Computed values

Task: estimate the DFT-LDA result for MoWSi6C8 [Amm2, #38] (remark: doubtful: it includes the strain energy of another functional's geometry).
Answer: ΔH_mix relative to MoSi3C4 (Fmm2) and WSi3C4 (Fmm2) -6.951 meV/atom